First-principles data

| formula | space group | method | avg. NN distance at the Pt site (8 neighbors) [Å] |
|---|---|---|---|
| Ni2 Pd2 Pt1 Si3 | Pm | PBE | 2.633 |
| Co1 Pt2 Ru1 Si8 | P2/m | LDA | 2.474 |